Simulation summary

compound	symmetry	case	method	remark	calculated band gap [eV]
silver cobaltite	R3̄m, no. 166	+3% shear strain between [0001] and [11-20]	HSE06	doubtful: the step to a band edge, which was taken from another method's bands, may not hold here	2.72